| formula | space group | case | functional | remark | Mo 3d core-level shift (CLS) referenced to the ideal bulk crystal [eV] |
|---|---|---|---|---|---|
| 2H-MoS2 | P63/mmc | F on S's site, 2H polytype, at the measured lattice, charge -1, atom: Mo with 5 S at 2.34 to 2.40 Å and 1 F at 2.88 Å, 2.9 Å from the defect | PBEsol ΔSCF on r2SCAN geometries | such values missed their lab check, which had only other elements | -1.22 |